Formula & System & Theory & Remark & Isotropic ¹¹⁵In hyperfine coupling [MHz] & Principal ¹¹⁵In hyperfine value (smallest in size) [MHz] & Principal ¹¹⁵In hyperfine value (middle in size) [MHz] & Principal ¹¹⁵In hyperfine value (largest in size) [MHz] \\
\hline
amorphous In-Ga-Zn-O (In:Ga:Zn = 2:1:1) & In atom (neighbours O at 2.06, 2.15, 2.20, 2.22 and 2.52 Å; nearest metal Ga at 3.04 Å; 1.91 Å from the defect) with the most spin in its sphere at an O vacancy (charge +1; the missing O was bonded to 3 In and 1 Ga; nearest metals In at 1.9 Å, Ga at 2.2 Å, In at 2.7 Å, In at 3.4 Å and In at 3.6 Å) & HSE06 on r²SCAN geometries & not checked against measurements; a learned potential made the glass; this method's Ga and In couplings were 30 to 70% too small in two measured radicals; the isotropic part lacks core polarization; this form is never the stable one in HSE06 & 2128 & 2057 & 2062 & 2265 \\
InGaZnO$_{4}$ (amorphous, low density, 5.53 g/cm³) & In atom (neighbours O at 2.03, 2.09, 2.17, 2.18 and 2.21 Å; nearest metal In at 3.12 Å; 2.29 Å from the defect) at an O vacancy (charge +1; the missing O was bonded to 3 In; nearest metals In at 2.1 Å, In at 2.3 Å, In at 2.4 Å, Ga at 3.6 Å and Zn at 3.7 Å) & LAK on r²SCAN geometries & not checked against measurements; a learned potential made the glass; the isotropic part lacks core polarization; this form is never the stable one in HSE06 & 109 & 105 & 107 & 114 \\
amorphous In-Ga-Zn-O (In:Ga:Zn = 1:4:1) & In atom (neighbours O at 2.10, 2.14, 2.18, 2.19 and 2.28 Å; nearest metal Ga at 2.97 Å; 5.08 Å from the defect) at an O vacancy (charge +1; the missing O was bonded to 1 In and 2 Ga; nearest metals In at 1.6 Å, Ga at 2.6 Å, Ga at 3.1 Å, Zn at 3.3 Å and Ga at 3.4 Å) & LAK on r²SCAN geometries & not checked against measurements; a learned potential made the glass; the isotropic part lacks core polarization; this form is never the stable one in HSE06 & 48.3 & 47.8 & 48.1 & 49.0 \\
amorphous In-Ga-O with In:Ga = 3:1 & In atom (neighbours O at 2.11, 2.12, 2.14, 2.19 and 2.20 Å; nearest metal Ga at 2.91 Å; 2.12 Å from the defect) at an O vacancy (charge +1; the missing O was bonded to 1 In and 2 Ga; nearest metals Ga at 1.7 Å, In at 2.1 Å, Ga at 2.1 Å, Ga at 3.2 Å and In at 3.2 Å) & LAK on r²SCAN geometries & not checked against measurements; a learned potential made the glass; the isotropic part lacks core polarization; this form is never the stable one in HSE06 & 396 & 348 & 352 & 486 \\
amorphous In-Ga-Zn oxide (In:Ga:Zn = 3:1:2) & In atom (neighbours O at 2.02, 2.04, 2.05 and 2.08 Å; nearest metal Zn at 3.01 Å; 3.99 Å from the defect) at an O vacancy (charge +1; the missing O was bonded to 1 In, 2 Ga and 1 Zn; nearest metals In at 1.8 Å, Ga at 2.1 Å, Zn at 2.1 Å, Ga at 2.2 Å and In at 3.8 Å) & r2SCAN meta-GGA & not checked against measurements; a learned potential made the glass; it may ionize in a larger cell; this method's Ga and In couplings were 30 to 70% too small in two measured radicals; the isotropic part lacks core polarization; this form is never the stable one in HSE06 & 116 & 114 & 115 & 120 \\
amorphous In-Ga-O with In:Ga = 1:1 & In atom (neighbours O at 2.09, 2.10, 2.11, 2.13, 2.23 and 2.31 Å; nearest metal Ga at 2.99 Å; 2.71 Å from the defect) at interstitial H (charge 0; as H on metal; nearest metals Ga at 1.9 Å, Ga at 2.5 Å, In at 2.7 Å, Ga at 2.7 Å and In at 2.7 Å) & r2SCAN meta-GGA & a learned potential made the glass; this method's Ga and In couplings were 30 to 70% too small in two measured radicals; the isotropic part lacks core polarization; this form is never the stable one in HSE06 & -60.5 & -58.9 & -59.4 & -63.2 \\
amorphous In-Ga-O with In:Ga = 2:1 & In atom (neighbours O at 2.02, 2.07, 2.09, 2.13 and 2.21 Å; nearest metal In at 3.08 Å; 5.3 Å from the defect) at an O vacancy (charge +1; the missing O was bonded to 2 In and 2 Ga; nearest metals Ga at 1.8 Å, Ga at 1.9 Å, In at 2.6 Å, In at 2.9 Å and Ga at 3.4 Å) & LAK on r²SCAN geometries & not checked against measurements; a learned potential made the glass; the isotropic part lacks core polarization; this form is never the stable one in HSE06 & 55.0 & 51.1 & 51.5 & 62.4 \\
amorphous In-Ga-O with In:Ga = 1:5 & In atom (neighbours O at 2.08, 2.08, 2.09, 2.17 and 2.19 Å; nearest metal Ga at 3.23 Å; 5.86 Å from the defect) at an O vacancy holding one H (charge 0; as H on metal; the missing O was bonded to 1 In and 2 Ga; nearest metals Ga at 1.8 Å, In at 2.1 Å, Ga at 2.7 Å, Ga at 3.5 Å and Ga at 3.6 Å) & r2SCAN meta-GGA & not checked against measurements; a learned potential made the glass; it may ionize in a larger cell; this method's Ga and In couplings were 30 to 70% too small in two measured radicals; the isotropic part lacks core polarization; this form is never the stable one in HSE06 & 207 & 206 & 206 & 209 \\
amorphous In-Ga-Zn-O (In:Ga:Zn = 2:1:3) & In atom (neighbours O at 2.08, 2.13, 2.13, 2.15 and 2.33 Å; nearest metal Zn at 2.99 Å; 5.32 Å from the defect) at an O vacancy (charge +1; the missing O was bonded to 2 In, 1 Ga and 1 Zn; nearest metals In at 1.9 Å, Zn at 2.2 Å, Ga at 2.3 Å, In at 2.8 Å and Zn at 3.7 Å) & HSE06 on r²SCAN geometries & not checked against measurements; a learned potential made the glass; this method's Ga and In couplings were 30 to 70% too small in two measured radicals; the isotropic part lacks core polarization; this form is never the stable one in HSE06 & 45.6 & 44.5 & 44.6 & 47.9 \\
amorphous In-Ga-Zn-O (In:Ga:Zn = 1:3:2) & In atom (neighbours O at 2.09, 2.10, 2.16, 2.19 and 2.23 Å; nearest metal Ga at 3.16 Å; 2.49 Å from the defect) at an O vacancy (charge +1; the missing O was bonded to 3 In and 1 Ga; nearest metals Ga at 1.8 Å, In at 2.4 Å, In at 2.5 Å, In at 2.6 Å and Zn at 3.0 Å) & r2SCAN meta-GGA & not checked against measurements; a learned potential made the glass; this method's Ga and In couplings were 30 to 70% too small in two measured radicals; the isotropic part lacks core polarization; this form is never the stable one in HSE06 & 112 & 108 & 108 & 119 \\
amorphous In-Ga-Zn oxide (In:Ga:Zn = 4:2:3) & In atom (neighbours O at 2.05, 2.11, 2.12, 2.19 and 2.28 Å; nearest metal In at 3.06 Å; 4.38 Å from the defect) at an O vacancy (charge +1; the missing O was bonded to 1 In and 2 Ga; nearest metals Ga at 1.8 Å, In at 1.9 Å, Ga at 2.9 Å, In at 3.0 Å and Zn at 3.3 Å) & r2SCAN meta-GGA & not checked against measurements; a learned potential made the glass; this method's Ga and In couplings were 30 to 70% too small in two measured radicals; the isotropic part lacks core polarization; this form is never the stable one in HSE06 & 86.0 & 83.0 & 83.4 & 91.5 \\
amorphous In-Zn-O with In:Zn = 1:1 & In atom (neighbours O at 2.15, 2.16, 2.20, 2.25, 2.25 and 2.27 Å; nearest metal Zn at 3.02 Å; 3.97 Å from the defect) at interstitial H (charge 0; as H on metal; nearest metals Zn at 1.6 Å, Zn at 1.9 Å, In at 2.4 Å, Zn at 3.1 Å and Zn at 3.2 Å) & r2SCAN meta-GGA & a learned potential made the glass; the structure isn't a minimum in HSE06; this method's Ga and In couplings were 30 to 70% too small in two measured radicals; the isotropic part lacks core polarization; this form is never the stable one in HSE06 & -41.4 & -40.3 & -41.6 & -42.4 \\
amorphous In-Ga-Zn-O (In:Ga:Zn = 3:2:1) & In atom (neighbours O at 2.04, 2.05, 2.12 and 2.34 Å; nearest metal Ga at 3.15 Å; 2.19 Å from the defect) at an O vacancy (charge +1; the missing O was bonded to 2 In and 2 Ga; nearest metals Ga at 1.8 Å, Ga at 1.9 Å, In at 2.2 Å, In at 2.4 Å and Ga at 3.5 Å) & r2SCAN meta-GGA & not checked against measurements; a learned potential made the glass; this method's Ga and In couplings were 30 to 70% too small in two measured radicals; the isotropic part lacks core polarization; this form is never the stable one in HSE06 & -28.7 & -23.2 & -31.2 & -31.8 \\
amorphous In-Ga-Zn oxide (In:Ga:Zn = 5:1:3) & In atom (neighbours O at 2.09, 2.12, 2.14, 2.17 and 2.29 Å; nearest metal In at 3.03 Å; 2.27 Å from the defect) at an O vacancy (charge +1; the missing O was bonded to 4 In; nearest metals In at 2.0 Å, In at 2.0 Å, In at 2.3 Å, In at 3.6 Å and In at 3.7 Å) & LAK on r²SCAN geometries & not checked against measurements; a learned potential made the glass; it may ionize in a larger cell; the isotropic part lacks core polarization; this form is never the stable one in HSE06 & 289 & 262 & 266 & 340 \\
amorphous In-Ga-Zn oxide (In:Ga:Zn = 1:2:1) & In atom (neighbours O at 2.08, 2.12, 2.12, 2.18 and 2.23 Å; nearest metal Ga at 2.92 Å; 4.0 Å from the defect) at an O vacancy (charge +1; the missing O was bonded to 1 In, 1 Ga and 1 Zn; nearest metals In at 1.9 Å, Zn at 2.0 Å, Ga at 2.6 Å, Ga at 3.7 Å and Ga at 3.9 Å) & LAK on r²SCAN geometries & not checked against measurements; a learned potential made the glass; the isotropic part lacks core polarization; this form is never the stable one in HSE06 & 18.1 & 17.3 & 17.5 & 19.6 \\
amorphous In-Ga-Zn oxide (In:Ga:Zn = 3:1:1) & In atom (neighbours O at 2.05, 2.12, 2.18 and 2.19 Å; H at 1.72 Å; nearest metal In at 3.02 Å; 1.72 Å from the defect) at an O vacancy holding one H (charge 0; as H on metal; the missing O was bonded to 3 In and 1 Ga; nearest metals Ga at 1.6 Å, In at 2.3 Å, In at 2.5 Å, In at 3.6 Å and Ga at 3.8 Å) & r2SCAN meta-GGA & not checked against measurements; a learned potential made the glass; it may ionize in a larger cell; this method's Ga and In couplings were 30 to 70% too small in two measured radicals; the isotropic part lacks core polarization; this form is never the stable one in HSE06 & -126 & -112 & -131 & -136 \\